Simulation summary

r2SCAN+rVV10 predicts that KBiO2 [Fdd2] has a theoretical density of 6.40 g/cm^3 and a crystal binding energy relative to isolated atoms of 3.79 eV per atom.
r2SCAN predicts that NaLiSiF6 [P-31c] has a theoretical density of 2.86 g/cm^3 and a crystal binding energy relative to isolated atoms of 4.77 eV per atom.
r2SCAN+U predicts that Li8V9O12(AsO4)7 [Pm] has a theoretical density of 3.82 g/cm^3 and an E_hull (compound itself excluded from the hull) of 0 meV atom⁻¹.
r2SCAN predicts that Nd5GeSb3 [P63/mcm] has a theoretical density of 7.41 g/cm^3, an E_hull (compound itself excluded from the hull) of 50 meV atom⁻¹ and a DOS at EF of 0.57 per eV per atom.
r2SCAN+D4 gives (SBrF2)(AsF6) [P21] a theoretical density of 3.14 g/cm^3 and an E_hull (compound itself excluded from the hull) of 31 meV atom⁻¹.
LAK gives NaBeP [Pnma] a theoretical density of 2.38 g/cm^3 and an E_hull (compound itself excluded from the hull) of 146 meV atom⁻¹.
r2SCAN gives KBaCo2O6 [Pmc21] a theoretical density of 4.30 g/cm^3, an E_hull (compound itself excluded from the hull) of 157 meV atom⁻¹ and a crystal binding energy relative to isolated atoms of 4.45 eV per atom.
r2SCAN gives Cs2SrBrCl3 [Pnma] a theoretical density of 3.16 g/cm^3, an E_hull (compound itself excluded from the hull) of 12 meV atom⁻¹ and a crystal binding energy relative to isolated atoms of 3.65 eV per atom.